We ran SevenNet-l3i5 (machine-learned potential) on Ti5CoIn2N2 in I4/mmm (remark: not the ground state; doubtful: the cell and its end members may not have kept one structure) and found that its formation energy referenced to the Pm-3m phases of Ti3InN and Co3InN is 31.38 meV/atom.